At the RPBE//rev-vdW-DF2 level, the decomposition of HCOOH* to CHOH* + O* on the (0001) surface of ruthenium precovered with ethylbenzene at 1.3 molecules per square nanometer (1.59 nm² cell, PhEt: ethylbenzene) (remark: the clean surface's cell may differ in width) shows a change in transition-state energy from the clean surface, with both energies relative to the gas of 0.23 eV.